| Crystal | Symmetry | System | Method | Remark | Result | observed |
|---|---|---|---|---|---|---|
| Ru | Fm-3m | (110) surface, 16.0 Å film | DFT-LDA | doubtful: it includes the strain energy of another functional's geometry | surface energy 3.33 J/m² | - |
| Mg2YPt9 | No. 123 | Cd substitutional on Mg, 1 in 4 | HSE06 hybrid DFT | - | density of states within about 0.4 eV of the Fermi energy 0.626 states/eV per atom | - |
| CrZn4 | - | slab cut parallel to the (110) plane, about 13 Å thick ({210} on the underlying cubic axes), with Ag for the outermost Zn | HSE06 hybrid DFT | - | density of states within about 0.2 eV of the Fermi energy 0.253 states/eV per atom; spin polarisation in the vicinity of the Fermi level -19.33 % | - |
| (100) ordered CdS0.2Se0.8 surface | No. 82 | 14.3 Å film | HSE06 hybrid DFT | - | calculated minimum vertical band gap 1.436 eV | - |
| VW | Pm-3m | - | WC | - | density of states within about 0.4 eV of the Fermi energy 0.904 states/eV per atom | - |
| Sc4NiIn3 | No. 123 | neutral Sc monovacancy (13-fold site), 32-atom cell | r2SCAN meta-GGA | - | density of states within about 0.4 eV of the Fermi energy 0.559 states/eV per atom; spin polarisation in the vicinity of the Fermi level 20.42 %; largest on-site spin moment 0.501 Bohr magnetons | - |
| zinc silicate-V | No. 74 | As substitutional on Si, 1 in 4 | DD-RSH-CAM | doubtful | calculated maximum gap around the Fermi energy 2.350 eV | undoped Zn2SiO4 (willemite, R-3): band gap = 5.4 eV |
| (100) Ta5Ga3 surface | No. 140 | 10.2 Å film | DFT (PBEsol) | - | density of states within about 0.2 eV of the Fermi energy 0.837 states/eV per atom | - |
| lithium cuprate | No. 12 | Se substitutional on O, 1 in 12 | r²SCAN0 | - | calculated energy of the lowest unoccupied state relative to the highest occupied state 3.381 eV; total spin magnetic moment of the cell 6 Bohr magnetons; largest on-site spin moment 0.759 Bohr magnetons | - |
| (010) ScHfAu4 surface | No. 12 | 3.5 Å film | HSE12s | - | density of states within about 0.2 eV of the Fermi energy 0.593 states/eV per atom | - |
| ordered WSnS3.5Se0.5 | No. 8 | neutral Se antisite on the Sn site (next to 5 S and 1 Se), 36-atom cell | r²SCAN+SOC | - | density of states within about 0.4 eV of the Fermi energy 0.271 states/eV per atom | - |
| LiNbO3-type zinc metatitanate | No. 161 | Ca substitutional on Ti, 1 in 8 | HSE06 hybrid DFT | doubtful: it includes the strain energy of another functional's geometry | substitution energy 7.31 eV | - |
| MgMnGe | P4/nmm | (100) surface, 9.6 Å film | DFT (PBEsol) | - | total magnetic moment per atom 0.73 μB/atom | - |
| ordered Ba0.25Ca0.75MgPH | No. 107 | - | AM05 | doubtful: it includes the strain energy of another functional's geometry | alloy formation enthalpy from the P4/nmm parent compounds BaMgPH and CaMgPH 12.77 meV per atom | - |
| (101) CaY4Pt5 surface | No. 123 | 6.8 Å film | DFT (PBEsol) | - | work function 3.66 eV | - |
| W2RuIr | No. 12 | - | r2SCAN meta-GGA | - | mass density 18.44 g cm⁻³; avg. NN distance r_NN 2.710 Å; unit-cell edge length a 8.919 Å; lattice parameter b 5.578 Å; unit-cell edge length c 6.537 Å; conventional-cell β 132.9 degrees | - |
| VCo3 | No. 194 | - | DFT (PBEsol) | - | density of states within about 0.4 eV of the Fermi energy 1.020 states/eV per atom | - |
| HfV2P | No. 63 | - | PBEsol+DMFT | - | maximum dynamically screened moment of a d shell in the paramagnetic state 0.161 Bohr magnetons; maximum short-time (τ = 0) d-shell moment 1.856 Bohr magnetons | - |
| YbPt3 | Pm-3m | (111) surface, 4.7 Å film | r2SCAN meta-GGA | - | work function 3.91 eV | - |
| MgZn5S3Te3 | P3m1 | neutral Te vacancy (site 3 of 3), 36-atom cell, from the pure elements | vdW-DF-cx | doubtful: it includes the strain energy of another functional's geometry | E_form 1.89 eV | - |
| (110) Y4NbN5 surface | No. 79 | 15.8 Å film | HSE06 hybrid DFT | doubtful: it includes the strain energy of another functional's geometry | surface energy 1.74 J/m² | - |
| Y3Si | - | slab cut parallel to the (010) plane, about 14 Å thick, with Sc for the outermost Y | DFT (PBEsol) | - | work function 3.06 eV | - |
| Ti3InAl2 | No. 123 | - | DFT (PBEsol) | - | density of states within about 0.4 eV of the Fermi energy 0.851 states/eV per atom | - |
| NiZnGa | No. 131 | - | MS-PBEl | doubtful: it includes the strain energy of another functional's geometry | formation energy -0.28 eV per atom | - |
| (11-20) Nb2W3Mo4 surface | No. 164 | 6.7 Å film | r2SCAN meta-GGA | - | density of states within about 0.2 eV of the Fermi energy 0.875 states/eV per atom | - |
| (100) Pd6CuAl2 surface | No. 69 | 8.0 Å film | r²SCAN+D3(BJ)-ATM | - | density of states within about 0.2 eV of the Fermi energy 0.311 states/eV per atom | - |
| ordered Mg0.5Zn0.5Te | No. 31 | - | DD-RSH-CAM | - | calculated E_g 2.96 eV | - |
| (100) Pt5Cu2Ga surface | No. 55 | 13.4 Å film | r2SCAN meta-GGA | - | work function 4.90 eV | - |
| TiPdP | Pnma | (001) surface, 7.3 Å film | HSE06 hybrid DFT | - | calculated E_g 0.00 eV | - |
| Ba3HfFe2O9 | No. 164 | neutral interstitial O, 30-atom cell, from the pure elements | r2SCAN meta-GGA | doubtful: two programs disagree under PBEsol | E_form 1.27 eV | - |
| Ca3Pd2As4 | C2/m | neutral Ca vacancy (site 1 of 2), 36-atom cell | r2SCAN meta-GGA | - | average outward movement of the atoms coordinating the defect site -0.019 Å; maximum host-atom displacement Δr_max 0.122 Å | - |
| ordered Zr0.25Ti0.75Sb0.5P0.5 | No. 156 | neutral Sb antisite on the P site (next to 6 Ti), 32-atom cell, from the pure elements | MS-PBEl | doubtful: it includes the strain energy of another functional's geometry | E_form 2.10 eV | - |